| crystal | space group | case | method | remark | result |
|---|---|---|---|---|---|
| gaseous SiEt4 | - | name: tetraethylsilane | ωB97X-D3(BJ) | - | zero-point energy correction 7.207 eV |
| amorphous Hf2Si2O5N2 | - | reaction Si-O + H2O → Si-OH + H-O of one molecule with one Si-O bond, at one 1.64 Å bond picked for a low transition state, with the attacked Si bonded to 3 O and 1 N, and the leaving O to 1 Si and 2 Hf at angles of 90° and 138° to the bond, in the product | r2SCAN+rVV10 | a learned potential made the glass; other bonds change too; the attacked bond doesn't fully break | distance between the attacked Si and the leaving O 1.77 angstrom; d(Si–O) between the attacked atom and the O from the molecule 1.85 angstrom; O(molecule)–H(transferred) distance 2.17 angstrom; internuclear distance r from the migrating H to the leaving-group O 0.98 angstrom |
| Ti-substituted Pca2₁ Hf$_{0.5}$Zr$_{0.5}$O$_{2}$, 6.25% of cation sites | - | (111) layer strained biaxially by +3%, random alloy modelled by a single Hf$_{15}$Zr$_{15}$Ti$_{2}$O$_{64}$ SQS, no domain walls, long axis as 1 and polarization direction as 3, fluorite taken as the nonpolar reference | LDA | not checked against measurements; linear only in small strains | 31 component of the piezoelectric stress tensor e -3.85 C/m2; 32 component of the piezoelectric stress tensor e -2.93 C/m2; 15 component of the piezoelectric stress tensor e -0.83 C/m2; 24 component of the piezoelectric stress tensor e 0.78 C/m2 |
| amorphous SiO$_{2}$ with 4.1 OH per 100 Å² of surface | - | reaction Mo(CO)6 → Mo(CO)5* + CO at a full inhibitor layer of trimethoxy(propyl)silane (bound by Si(nPr)(OMe)3 + H* → SiC5H13O2* + CH4O; 2.8 per nm²), surface cell area 1.45 nm², p = 10 Pa | transition-state theory on ωB97M-V//r2SCAN+rVV10 | not checked against measurements; from a constrained structure, not a true saddle; one patch of a glass that a learned potential made; the final products' energy is unknown; the slab has a lower form; with estimated vibrations | log10 of net reaction events per site per second at 150 °C, disregarding competing reactions -38.6; log10 of net reaction events per site per second at 250 °C, disregarding competing reactions -31.3; log10 of net reaction events per site per second at 350 °C, disregarding competing reactions -26.3 |
| beta-Ga$_{2}$O$_{3}$ | C2/m | interstitial S diffusion, path: the lowest for long-range travel along one line, charge 0 | HSE | a rival form or path lies close; not checked against measurements | migration volume ΔV$_{m}$ = ∂E$_{m}$/∂P -3.3 Å³; dE_m/dε for in-plane biaxial strain, (001) plane (ε > 0 in tension) 111 meV/%; strain derivative of the migration barrier for uniaxial stress along [100] (tensile strain positive) 9 meV/% |
| reaction Pt(CH3)2(CO)2(g) → Pt(s) + 2 CO(g) + 2 CH3(g) | - | - | CCSD(T) with measured sublimation enthalpies | - | ΔH$_{r}$ at 298 K 3.12 eV |
| atomic H adsorbed on GaN(0001), with three Cl for every four top Ga atoms | - | coverage of 0.95 nm⁻² | r2SCAN+rVV10 | the slab has an unscreened polarization field; a bond of the surface opens | Bader charge on the adsorbate (net, positive for electron loss) 0.28 e; vacuum level shift ΔE$_{vac}$ due to adsorption 0.04 eV; adsorbate spin magnetic moment from Hirshfeld partitioning (absolute value) 0.04 Bohr magnetons |
| bare W(110) | - | reaction Hf(NMe2)4 → C8H23HfN4* + H* (by C-H scission; Hf(NMe2)4 = tetrakis(dimethylamido)hafnium) at a full inhibitor layer of ethanol (bound by EtOH → C2H5O* + ½ H2; 6.7 per nm²), 1.48 nm² cell, gas at 10 Pa | transition-state theory on rev-vdW-DF2//r2SCAN+rVV10 | not checked against measurements; an unconfirmed saddle; the inhibitors move aside, over an unknown barrier; with estimated vibrations | Arrhenius parameter E$_{a}$ for the rate constant from the adsorbed state at 250 °C 2.17 eV; log10 of the forward rate constant from the adsorbed state (s⁻¹) at 250 °C -12.4; decadic logarithm of the reaction probability per incident molecule at 250 °C -26.7 |